| Formula | Space group | Theory | Result |
|---|---|---|---|
| monoclinic LiCrW₂O₈ | C2/c | r2SCAN+U | magnitude of e²qQ/h at the Cr site 4.16 MHz; highest-frequency Cr NQR line 2.10 MHz; electric field gradient Vzz at W 23.7 ×10²¹ V/m²; asymmetry parameter η of the W EFG tensor 0.22 |
| trigonal GdHBrCl | P3̄m1 | r2SCAN+rVV10 | magnitude of e²qQ/h at the H site 0.035 MHz; highest-frequency H NQR line 0.026 MHz; electric field gradient Vzz at Br 4.08 ×10²¹ V/m²; asymmetry parameter η of the Br EFG tensor 0.00; magnitude of e²qQ/h at the Br site 30.5 MHz; highest-frequency Br NQR line 15.2 MHz |
| orthorhombic Bi₂NiO₆ | Pnnm | r2SCAN+U | magnitude of e²qQ/h at the Ni site 7.98 MHz; highest-frequency Ni NQR line 4.16 MHz |
| pseudobrookite-type Ga₂TiO₅ | - | r2SCAN | magnitude of e²qQ/h at the Ti site 2.33 MHz; highest-frequency Ti NQR line 0.475 MHz |
| SrTiV2O8 | C2/c | r2SCAN | magnitude of e²qQ/h at the Ti site 15.2 MHz; highest-frequency Ti NQR line 3.17 MHz; electric field gradient Vzz at V 1.67 ×10²¹ V/m²; asymmetry parameter η of the V EFG tensor 0.40; magnitude of e²qQ/h at the V site 2.10 MHz; highest-frequency V NQR line 0.443 MHz |
| orthorhombic K₂NaOCl | Amm2 | r2SCAN+rVV10 | magnitude of e²qQ/h at the Na site 15.1 MHz; highest-frequency Na NQR line 7.56 MHz; electric field gradient Vzz at O 2.54 ×10²¹ V/m²; asymmetry parameter η of the O EFG tensor 0.00; magnitude of e²qQ/h at the O site 1.57 MHz; highest-frequency O NQR line 0.472 MHz |
| monoclinic CaCuTeO₅ | C2/c | r2SCAN+U | magnitude of e²qQ/h at the Cu site 100 MHz; highest-frequency Cu NQR line 50.3 MHz; electric field gradient Vzz at Te 18.1 ×10²¹ V/m²; asymmetry parameter η of the Te EFG tensor 0.42 |
| rhombohedral SrIn₁₂Bi₆ | R3̄ | r2SCAN+rVV10 | magnitude of e²qQ/h at the Bi site 268 MHz; highest-frequency Bi NQR line 43.9 MHz |
| Y3Cu2B2N3 | I4/mmm | r2SCAN | magnitude of e²qQ/h at the B site 1.63 MHz; highest-frequency B NQR line 0.814 MHz |
| orthorhombic Ga₂ThBr₆ | Pnnm | r2SCAN+rVV10 | magnitude of e²qQ/h at the Th site 670 MHz; highest-frequency Th NQR line 185 MHz |
| tetragonal NbVB | I4/mmm | r2SCAN | magnitude of e²qQ/h at the V site 3.82 MHz; highest-frequency V NQR line 0.781 MHz; electric field gradient Vzz at B -0.24 ×10²¹ V/m²; asymmetry parameter η of the B EFG tensor 0.00; magnitude of e²qQ/h at the B site 0.235 MHz; highest-frequency B NQR line 0.117 MHz |
| rhombohedral Mn₂CrTiTe₆ | R3 | r2SCAN+rVV10 | magnitude of e²qQ/h at the Ti site 9.69 MHz; highest-frequency Ti NQR line 2.08 MHz |
| tetragonal La₂Ni₃ZnGa₄ | P4̄m2 | r2SCAN | magnitude of e²qQ/h at the Zn site 2.23 MHz; highest-frequency Zn NQR line 0.670 MHz |
| hexagonal CsGaSiO₄ | P6₃ | r2SCAN | magnitude of e²qQ/h at the Ga site 6.57 MHz; highest-frequency Ga NQR line 3.28 MHz; electric field gradient Vzz at Si 0.22 ×10²¹ V/m²; asymmetry parameter η of the Si EFG tensor 0.00 |
| monoclinic FeSn₂(BO₃)₂ | C2/m | r2SCAN+U+rVV10 | magnitude of e²qQ/h at the B site 2.67 MHz; highest-frequency B NQR line 1.33 MHz |
| orthorhombic LaAu₁₀Zn₂ | Fmmm | r2SCAN | magnitude of e²qQ/h at the Zn site 8.14 MHz; highest-frequency Zn NQR line 2.39 MHz |
| rhombohedral Ba₃CeScS₆ | R3̄c | r2SCAN+rVV10 | magnitude of e²qQ/h at the Sc site 5.09 MHz; highest-frequency Sc NQR line 1.09 MHz; electric field gradient Vzz at S -0.82 ×10²¹ V/m²; asymmetry parameter η of the S EFG tensor 0.64; magnitude of e²qQ/h at the S site 1.37 MHz; highest-frequency S NQR line 0.732 MHz |
| orthorhombic KNaCe₂S₄ | Imma | r2SCAN+rVV10 | magnitude of e²qQ/h at the Na site 0.409 MHz; highest-frequency Na NQR line 0.207 MHz |
| C12H28Cl2CuN4O10 | P-1 | r2SCAN+rVV10 | magnitude of e²qQ/h at the Cl site 1.02 MHz; highest-frequency Cl NQR line 0.526 MHz |
| C8H18BBr2NO2 | P-1 | r2SCAN+rVV10 | magnitude of e²qQ/h at the N site 1.46 MHz; highest-frequency N NQR line 1.10 MHz |
| monoclinic LaScW₂C₃ | Cm | r2SCAN | magnitude of e²qQ/h at the Sc site 8.65 MHz; highest-frequency Sc NQR line 1.85 MHz |
| monoclinic Tl₃Cr₂SbSe₆ | C2/m | r2SCAN+rVV10 | magnitude of e²qQ/h at the Sb site 22.0 MHz; highest-frequency Sb NQR line 6.39 MHz |
| orthorhombic TaMnB₃ | Cmcm | r2SCAN | magnitude of e²qQ/h at the Mn site 25.0 MHz; highest-frequency Mn NQR line 7.30 MHz |
| tetragonal Zr₂PdGe₂ | P4/mbm | r2SCAN | magnitude of e²qQ/h at the Pd site 81.2 MHz; highest-frequency Pd NQR line 24.4 MHz; electric field gradient Vzz at Ge -7.86 ×10²¹ V/m²; asymmetry parameter η of the Ge EFG tensor 0.64; magnitude of e²qQ/h at the Ge site 37.3 MHz; highest-frequency Ge NQR line 6.00 MHz |